Computed values

crystal	symmetry	functional	result
Ag2HgICl3	Cm	r2SCAN+rVV10	formation enthalpy -0.61 eV atom⁻¹
Na3InPu3Se8	R-3m, #166	r2SCAN+rVV10	mean Bader charge on sodium atoms 0.86 e; mean Bader charge on indium atoms 1.25 e; mean Bader charge on plutonium atoms 1.79 e; mean Bader charge on selenium atoms -1.15 e